First-principles data

* bond scission in Si₃H₈* yielding SiH₃SiHSiH₃* + H* on TiSi₂(111) (Strukturbericht C54, Si-terminated, 8.8 preadsorbed Si* per nm²), 1.36 nm² cell: harmonic transition-state theory on RPBE//rev-vdW-DF2 log10 kb (s⁻¹ per site, unit coverages) at 300 °C -0.3, log10 of the reactive uptake coefficient per gas-surface collision at T = 300 °C -15.1
* *Ti(N(CH₃)₂)2Cl₂ + *AlI₂ → *Ti(N(CH₃)₂)2Cl + *AlClI₂ on γ-TiAl(110) (Al-terminated): harmonic transition-state theory on r2SCAN+rVV10//rev-vdW-DF2 (remark: the same calculation in rev-vdW-DF2 missed its lab check on barriers; the slab's lower magnetic state isn't used) log10 kb (s⁻¹ per site, unit coverages) at 300 °C 8.7
* the reaction CHOH* → CH* + OH* on Si-terminated TaSi2(10-12): harmonic transition-state theory on RPBE//rev-vdW-DF2 log10 kb (s⁻¹ per site, unit coverages) at 300 °C -5.4
* the reaction SiCH3* + H* → CH4* + Si* on Si-terminated tetragonal MoSi2(112) precovered with 14.5 O per nm², 1.24 nm² cell: harmonic transition-state theory on rev-vdW-DF2 (remark: this method missed its lab check on clean surfaces' barriers; the surface itself rearranges; the layer rearranges into a higher form than its reference, and a lower one may exist; the layer has a lower arrangement that the search missed; may include a further rebuilding of the surface; the products may have a lower form, or attract) log10 kb (s⁻¹ per site, unit coverages) at 300 °C 5.2
* step in which adsorbed Al(CH₃)₂ and adsorbed RuCl₄ react to give adsorbed Al(CH₃)₂Cl and adsorbed RuCl₃ on Al-terminated RuAl(100): harmonic transition-state theory on RPBE//rev-vdW-DF2 (remark: a bond is so stretched that an adsorbate may be little more than its pieces) log10 kb (s⁻¹ per site, unit coverages) at 300 °C 1.8
* Ir–F bond scission in IrF* to give Ir* and F* on Si-modified Ir(111) (16.5 Si adatoms per nm²), 1.03 nm² cell: harmonic transition-state theory on rev-vdW-DF2 (remark: this method missed its lab check on clean surfaces' barriers; the surface itself rearranges; the layer has a lower arrangement that the search missed; the barrier may be far too high, as the path may not begin at the reactant's lowest pose; counts from the reactant's rearranged layer; the top may be too high, as its layer is in a higher form than the reactant's; the layer is metastable) log10 kb (s⁻¹ per site, unit coverages) at 300 °C -4.4
* Al(C₂H₅)₃(a) → Al(C₂H₅)₂(a) + C₂H₅(a) at the Al-terminated Al₃Ti(110) surface: harmonic transition-state theory on optB88-vdW//rev-vdW-DF2 (remark: the same calculation in rev-vdW-DF2 missed its lab check on barriers; it probably has a faster way to split; no saddle, as the path falls straight to the products; a reactant or product has no intact minimum; further bonds break past the saddle) log10 kb (s⁻¹ per site, unit coverages) at 300 °C 9.6
* surface step SiI₃OC(CH₃)(CHC(CH₃)(O))* → acac* + SiI₃* on the Ni/Si-terminated NiSi(111) surface, acac: acetylacetonate: harmonic transition-state theory on RPBE//rev-vdW-DF2 (remark: only an estimate, as no saddle converged) log10 kb (s⁻¹ per site, unit coverages) at 300 °C -3.6, log10 of the reactive uptake coefficient per gas-surface collision at T = 300 °C -11.5
* reaction Ru(dmbd)(CO)3* → Ru(CO)3* + dmbd* on Ru(10-11), dmbd: 2,3-dimethylbutadiene: harmonic transition-state theory on rev-vdW-DF2 (remark: this method missed its lab check on barriers; a ligand is bound by another atom than usual; it probably has a faster way to split; only an estimate, as no saddle converged) log10 kb (s⁻¹ per site, unit coverages) at 300 °C 5.6
* RhF₆* + Al* -> RhF₅* + AlF* on Rh (111): harmonic transition-state theory on rev-vdW-DF2 (remark: this method missed its lab check on barriers; the barrier may be too low, as DFT didn't follow the whole path) log10 kb (s⁻¹ per site, unit coverages) at 300 °C -17.9
* N atom transfer from adsorbed HCN to the Si-terminated NbSi₂(101̄2) surface, leaving CH*: harmonic transition-state theory on rev-vdW-DF2 (remark: this method missed its lab check on barriers; the surface itself rearranges; the barrier may be far too high, as the path may not begin at the reactant's lowest pose) log10 kb (s⁻¹ per site, unit coverages) at 300 °C -1.1
* Mo(C₆H₆)(CO)₂* fragmentation step giving Mo(C₆H₆)(CO)* + CO* on an Mo(110) slab: harmonic transition-state theory on r2SCAN+rVV10//rev-vdW-DF2 (remark: the same calculation in rev-vdW-DF2 missed its lab check on barriers; close to its periodic image, so may depend on the cell's size; the saddle has no imaginary mode on a rigid slab; the barrier may be too low, as DFT didn't follow the whole path) log10 kb (s⁻¹ per site, unit coverages) at 300 °C 5.0
* reaction Hacac* → acac* + H* on Al/Rh-terminated RhAl(110), Hacac: acetylacetone (enol), acac: acetylacetonate: harmonic transition-state theory on RPBE//rev-vdW-DF2 log10 kb (s⁻¹ per site, unit coverages) at 300 °C 3.7, log10 of the reactive uptake coefficient per gas-surface collision at T = 300 °C -14.1
* elementary step CNH₂* → NH₂* + C* on CoSi(100) with mixed Co/Si termination: harmonic transition-state theory on rev-vdW-DF2 (remark: this method missed its lab check on barriers; the surface itself rearranges) log10 kb (s⁻¹ per site, unit coverages) at 300 °C 1.9
* formation of Mo(NH₂)(CO)₂* and CO* from Mo(NH₂)(CO)₃* on the Mo/N-terminated (001) facet of β-phase Mo₂N: harmonic transition-state theory on rev-vdW-DF2 (remark: this method missed its lab check on barriers; the surface itself rearranges) log10 kb (s⁻¹ per site, unit coverages) at 300 °C 3.2
* reaction W((CH3)3CN)2* → W(CH3C(CH2)(CH3)N)((CH3)3CN)* + H* on W(110): harmonic transition-state theory on optB88-vdW//rev-vdW-DF2 (remark: the same calculation in rev-vdW-DF2 missed its lab check on barriers; a ligand is bound by another atom than usual) log10 kb (s⁻¹ per site, unit coverages) at 300 °C 0.7
* the reaction Ta(CH3C(CH2)CH3)Cl4* → TaCl4* + CH3C(CH2)CH3* on Al-terminated Al3Ta(110): harmonic transition-state theory on RPBE//rev-vdW-DF2 (remark: the program warned about an electronic state) log10 kb (s⁻¹ per site, unit coverages) at 300 °C -0.1
* surface step NH₃* + Cl* ⟶ NH₂* + HCl* on NiSi₂(111) terminated by Si: harmonic transition-state theory on RPBE//rev-vdW-DF2 log10 kb (s⁻¹ per site, unit coverages) at 300 °C 13.0
* reaction HF* → F* + H* on N-terminated ε-TaN(10-11): harmonic transition-state theory on optB88-vdW//rev-vdW-DF2 (remark: the same calculation in rev-vdW-DF2 missed its lab check on barriers; no saddle, as the path falls straight to the products; a reactant or product has no intact minimum) log10 kb (s⁻¹ per site, unit coverages) at 300 °C -10.4
* the reaction SiH3SiH2SiH2* → SiH3SiH2* + SiH2* on Ni-terminated δ-Ni2Si(100) (axes b < a < c): harmonic transition-state theory on RPBE//rev-vdW-DF2 (remark: a bond is so stretched that an adsorbate may be little more than its pieces; only an estimate, as no saddle converged) log10 kb (s⁻¹ per site, unit coverages) at 300 °C 5.9
* elementary step Si₂H₆* → 2SiH₃* on silicon-terminated IrSi(011) (indexed with b < a < c): harmonic transition-state theory on RPBE//rev-vdW-DF2 (remark: it probably has a faster way to split; only an estimate, as no saddle converged; further bonds break past the saddle) log10 kb (s⁻¹ per site, unit coverages) at 300 °C -11.7, log10 of the reactive uptake coefficient per gas-surface collision at T = 300 °C -12.6
* reaction Ni(tmeda)Cl* + Al(CH3)3Cl* → Ni(tmeda)(CH3)Cl* + Al(CH3)2Cl* on Al/Ni-terminated NiAl(110), tmeda: tetramethylethylenediamine: harmonic transition-state theory on optB88-vdW//rev-vdW-DF2 (remark: the same calculation in rev-vdW-DF2 missed its lab check on barriers; a bond is so stretched that an adsorbate may be little more than its pieces; the barrier may be far too high, as the path may not begin at the reactant's lowest pose; only an estimate, as no saddle converged; further bonds break past the saddle) log10 kb (s⁻¹ per site, unit coverages) at 300 °C -8.3
* the reaction Al(CH3CH(CH2)CH3)(acac)* → Al(acac)* + CH3CH(CH2)CH3* on Al-terminated θ-CuAl2(001), acac: acetylacetonate: harmonic transition-state theory on r2SCAN+rVV10//rev-vdW-DF2 (remark: the same calculation in rev-vdW-DF2 missed its lab check on barriers; the surface itself rearranges) log10 kb (s⁻¹ per site, unit coverages) at 300 °C 8.9
* the reaction SiH3OC(CH3)(CHC(CH3)(O))* → SiH2OC(CH3)(CHC(CH3)(O))* + H* on Sc/Si-terminated ScSi(010) (axes c < a < b): harmonic transition-state theory on r2SCAN+rVV10//rev-vdW-DF2 (remark: the same calculation in rev-vdW-DF2 missed its lab check on barriers; the program warned about an electronic state; it probably has a faster way to split) log10 kb (s⁻¹ per site, unit coverages) at 300 °C 7.6
* reaction C2H6* → 2 CH3* on Si-terminated ZrSi2(021) (axes c < a < b): harmonic transition-state theory on RPBE//rev-vdW-DF2 log10 kb (s⁻¹ per site, unit coverages) at 300 °C -12.9, log10 of the reactive uptake coefficient per gas-surface collision at T = 300 °C -22.4
* *SiI₂CH₃ → *CH₃ + *SiI₂ on the Si-terminated (112) facet of tetragonal-phase WSi₂: harmonic transition-state theory on r2SCAN+rVV10//rev-vdW-DF2 (remark: the same calculation in rev-vdW-DF2 missed its lab check on barriers; a pose with a barely broken bond is lower; only an estimate, as no saddle converged) log10 kb (s⁻¹ per site, unit coverages) at 300 °C -0.1